With r²SCAN+rVV10 with HSE06 band edges, we obtain for a film of cubic SrF$_2$(111) on tetragonal ZrO$_2$(101) a valence-band edge of SrF$_2$ above that of ZrO$_2$ of -2.36 eV and a conduction-band edge of SrF$_2$ above that of ZrO$_2$ of 1.02 eV.

With r²SCAN+rVV10 with HSE06 band edges, we obtain for a film of hexagonal Al$_5$C$_3$N(0001) on hexagonal ZnO(0001)B, coincidence cell 2 a valence-band edge of Al$_5$C$_3$N above that of ZnO of 1.36 eV and a conduction-band edge of Al$_5$C$_3$N above that of ZnO of 1.14 eV.

Calculations on Pmc21 AlGaN2(010) [wurtzite (10-10)] on C2/c BiVO4(110) with r²SCAN+rVV10 with HSE06 band edges yield a valence-band edge of AlGaN$_2$ above that of BiVO$_4$ of 0.236 eV and a conduction-band edge of AlGaN$_2$ above that of BiVO$_4$ of 1.49 eV.

Calculations on a film of tetragonal InGaAs$_2$(100) [zincblende (110)] on tetragonal InGaP$_2$(100) [zincblende (110)] with r²SCAN+rVV10 with HSE06 band edges yield a valence-band edge of InGaAs$_2$ above that of InGaP$_2$ of 0.556 eV and a conduction-band edge of InGaAs$_2$ above that of InGaP$_2$ of -0.665 eV.

Calculations on a film of hexagonal Li$_3$As(10$\bar{1}$0) on hexagonal BN(0001), coincidence cell 2 with r²SCAN+rVV10 with HSE06 band edges yield a valence-band edge of Li$_3$As above that of BN of 3.77 eV and a conduction-band edge of Li$_3$As above that of BN of -0.669 eV.

With r²SCAN+rVV10 with HSE06 band edges, we obtain for a film of hexagonal GaS(0001) on cubic MgS(100) a valence-band edge of GaS above that of MgS of -0.155 eV and a conduction-band edge of GaS above that of MgS of -1.71 eV.

With r²SCAN+rVV10 with HSE06 band edges, we obtain for a film of cubic CaS(100) on monoclinic Sb$_2$AsS$_2$(20$\bar{1}$) a valence-band edge of CaS above that of Sb$_2$AsS$_2$ of -1.40 eV and a conduction-band edge of CaS above that of Sb$_2$AsS$_2$ of 1.39 eV.

Calculations on Fm-3m RbF(100) on Pm-3m RbAu(110) with r²SCAN+rVV10 with HSE06 band edges yield a valence-band edge of RbF above that of RbAu of -5.03 eV and a conduction-band edge of RbF above that of RbAu of 2.53 eV.

Calculations on P63mc CdS(10-10) on P4/nmm ThOSe(001) with r²SCAN+rVV10 with HSE06 band edges yield a valence-band edge of CdS above that of ThOSe of -0.450 eV and a conduction-band edge of CdS above that of ThOSe of 0.430 eV.

With r²SCAN+rVV10 with HSE06 band edges, we obtain for P-43m Cu3TaSe4(110) on P-4m2 AlGaAs2(112) [zincblende (110)] a valence-band edge of Cu$_3$TaSe$_4$ above that of AlGaAs$_2$ of -0.321 eV and a conduction-band edge of Cu$_3$TaSe$_4$ above that of AlGaAs$_2$ of 0.323 eV.

With r²SCAN+rVV10 with HSE06 band edges, we obtain for a film of pyrite-type RuTe$_2$(100) on cubic BaSnO$_3$(100) a valence-band edge of RuTe$_2$ above that of BaSnO$_3$ of 1.23 eV and a conduction-band edge of RuTe$_2$ above that of BaSnO$_3$ of -0.652 eV.

With r²SCAN+rVV10 with HSE06 band edges, we obtain for a film of orthorhombic AlGaN$_2$(110) [wurtzite (10-10)] on orthorhombic Sr$_3$As$_4$(010) a valence-band edge of AlGaN$_2$ above that of Sr$_3$As$_4$ of -1.62 eV and a conduction-band edge of AlGaN$_2$ above that of Sr$_3$As$_4$ of 1.64 eV.

Calculations on Pnnm OsAs2(101) on Fd-3m Ge(100) with r²SCAN+rVV10 with HSE06 band edges yield a valence-band edge of OsAs$_2$ above that of Ge of -0.596 eV and a conduction-band edge of OsAs$_2$ above that of Ge of -0.0127 eV.

Calculations on a film of rhombohedral Sr$_3$P$_2$O$_8$(0001) on cubic Na$_2$Se(111) with r²SCAN+rVV10 with HSE06 band edges yield a valence-band edge of Sr$_3$P$_2$O$_8$ above that of Na$_2$Se of -2.78 eV and a conduction-band edge of Sr$_3$P$_2$O$_8$ above that of Na$_2$Se of 1.81 eV.

With r²SCAN+rVV10 with HSE06 band edges, we obtain for Fm-3m PbTe(100) on Fm-3m LiF(100) a valence-band edge of PbTe above that of LiF of 5.03 eV and a conduction-band edge of PbTe above that of LiF of -6.44 eV.

With r²SCAN+rVV10 with HSE06 band edges, we obtain for Pm-3m Rb3AuO(110) on R-3m RbSmO2(10-14) (remark: 4f levels left out) a valence-band edge of Rb$_3$AuO above that of RbSmO$_2$ of 1.44 eV and a conduction-band edge of Rb$_3$AuO above that of RbSmO$_2$ of -2.47 eV.

With r²SCAN+rVV10 with HSE06 band edges, we obtain for a film of cubic SrO(100) on monoclinic Ag$_2$ZnSiO$_4$(010) a valence-band edge of SrO above that of Ag$_2$ZnSiO$_4$ of 0.115 eV and a conduction-band edge of SrO above that of Ag$_2$ZnSiO$_4$ of 2.71 eV.

Calculations on a film of orthorhombic P(010) on orthorhombic LaGaO$_3$(100) with r²SCAN+rVV10 with HSE06 band edges yield a valence-band edge of P above that of LaGaO$_3$ of 2.82 eV and a conduction-band edge of P above that of LaGaO$_3$ of -2.29 eV.

With r²SCAN+rVV10 with HSE06 band edges, we obtain for P-43m Cu3TaSe4(110) on Fd-3m Si(110), fit 2 a valence-band edge of Cu$_3$TaSe$_4$ above that of Si of -0.832 eV and a conduction-band edge of Cu$_3$TaSe$_4$ above that of Si of 0.447 eV.

Calculations on a film of half-Heusler VFeSb(110) on cubic ScPdSb(110) with r²SCAN+rVV10 with HSE06 band edges yield a valence-band edge of VFeSb above that of ScPdSb of -0.758 eV and a conduction-band edge of VFeSb above that of ScPdSb of 0.287 eV.

Calculations on R-3m RbTmO2(0001) on P42/mnm GeO2(100), fit 2 with r²SCAN+rVV10 with HSE06 band edges (remark: 4f levels left out) yield a valence-band edge of RbTmO$_2$ above that of GeO$_2$ of 3.30 eV and a conduction-band edge of RbTmO$_2$ above that of GeO$_2$ of 4.67 eV.

Calculations on Pm-3m Ca3BiN(100) on Fm-3m MgO(100) with r²SCAN+rVV10 with HSE06 band edges yield a valence-band edge of Ca$_3$BiN above that of MgO of 4.79 eV and a conduction-band edge of Ca$_3$BiN above that of MgO of -1.19 eV.

Calculations on a film of orthorhombic Sb$_2$S$_3$(100) on tetragonal Sr$_2$ZnN$_2$(001) with r²SCAN+rVV10 with HSE06 band edges yield a valence-band edge of Sb$_2$S$_3$ above that of Sr$_2$ZnN$_2$ of -1.27 eV and a conduction-band edge of Sb$_2$S$_3$ above that of Sr$_2$ZnN$_2$ of -1.10 eV.

With r²SCAN+rVV10 with HSE06 band edges, we obtain for a film of cubic BP(110) on orthorhombic Zn$_2$SnO$_4$(100) [spinel (110)] a valence-band edge of BP above that of Zn$_2$SnO$_4$ of 1.86 eV and a conduction-band edge of BP above that of Zn$_2$SnO$_4$ of 0.997 eV.